{"compound": "PbB2GeO6", "space_group": "R-3", "system": "-1.5% biaxial strain in the (0001) plane", "method": "DFT-PBEsol", "relative change in the (0001) interplanar spacing [%]": 2.085}
{"compound": "4H-SiC", "system": "(0001) plane strained biaxially by -1.5%", "method": "DFT-PBE", "relative change in the (0001) interplanar spacing [%]": 0.293}
{"compound": "ordered Ge0.3Si0.7", "space_group": "R3m, No. 160", "system": "(0001) plane strained biaxially by -1%", "method": "DFT-PBEsol", "relative change in the (0001) interplanar spacing [%]": 0.438}
{"compound": "ScIn2GaO6", "space_group": "R3", "system": "-1% biaxial strain in the (0001) plane", "method": "DFT-PBE", "relative change in the (0001) interplanar spacing [%]": 0.935}
{"compound": "LiAgTa2O6", "space_group": "R3, No. 146", "system": "(0001) plane strained biaxially by -3%", "method": "DFT-PBE", "relative change in the (0001) interplanar spacing [%]": 2.240}
{"compound": "La2TiFeO6", "space_group": "R-3, No. 148", "system": "(0001) plane strained biaxially by -1%", "method": "DFT-PBEsol", "relative change in the (0001) interplanar spacing [%]": 1.085}
{"compound": "Hf2Zr3TiN6", "space_group": "P3m1", "system": "-1.2% biaxial strain in the (0001) plane", "method": "DFT-PBEsol", "relative change in the (0001) interplanar spacing [%]": 1.036}
{"compound": "Ti2VTa2C5", "space_group": "R-3m, No. 166", "system": "(0001) plane strained biaxially by -1.5%", "method": "DFT-PBE", "relative change in the (0001) interplanar spacing [%]": 0.951}
{"compound": "Zr5C2N3", "space_group": "R-3m", "system": "-1.2% biaxial strain in the (0001) plane", "method": "DFT-PBEsol", "relative change in the (0001) interplanar spacing [%]": 0.793}
{"compound": "ScInN2", "space_group": "P3m1", "system": "+2.4% biaxial strain in the (0001) plane", "method": "DFT-PBE", "relative change in the (0001) interplanar spacing [%]": -3.173}
{"compound": "WMo2ReS8", "space_group": "P3m1, No. 156", "system": "(0001) plane strained biaxially by +1.5%", "method": "PBE+D3(BJ)", "relative change in the (0001) interplanar spacing [%]": -0.652}
{"compound": "Sc6InN7", "space_group": "R-3m, No. 166", "system": "(0001) plane strained biaxially by -2%", "method": "DFT-PBEsol", "relative change in the (0001) interplanar spacing [%]": 0.982}